K4Ag6BaF24 (space group P1) by r2SCAN meta-GGA -> volumetric mass density 3.87 g/cc, E_compound − E_competing phases 39 meV/atom, energy of cohesion 3.16 eV/atom
Cr3ZnB (space group Cmcm) by r2SCAN meta-GGA (remark: the magnetic order is undecided) -> maximum local magnetic moment 2.79 μB, magnetization 0.00 T, spin polarization ratio at the Fermi energy (absolute value) 0.00 %
Cs12TiPb5Sn3S4 (space group P1), start: r²SCAN by derived from DFT (r2SCAN) -> Eg (r2SCAN starting point of G0W0) 1.05 eV
Bi2MnHfS6 (space group P21/c) by PET-OMat, harmonic, on a structure that the potential relaxed and DFT didn't -> lowest Γ-point optical phonon frequency from a machine-learned potential (negative if imaginary) 8 cm^-1, MLIP highest zone-center phonon frequency without the non-analytical correction 337 cm^-1, minimum phonon frequency over cell-doubling q-points with a machine-learned interatomic potential (negative values denote imaginary frequencies) -20 cm^-1, most negative phonon frequency (MLIP, 0 if no imaginary modes) -20 cm^-1, phonon ω_max (MLIP) 338 cm^-1